First-principles data

Compound	System	Functional	Remark	κ$_{L}$ at 200 K [W/(m·K)]	κ$_{L}$ at 400 K [W/(m·K)]	κ$_{L}$ at 600 K [W/(m·K)]
α-Ge	interstitial B, N$_{defect}$ = 1e20 cm^-3, charge state -1, free-carrier scattering omitted	PBEsol (partly with r²SCAN force constants) + T-matrix and Boltzmann transport	the same calculation in r2SCAN missed its lab check on dopants that give free carriers; rough, as its electronic state depends on the k-points; the host's gap nearly or wholly closes in this functional; sensitive to a small gap between the defect's levels	34.7	20.3	14.4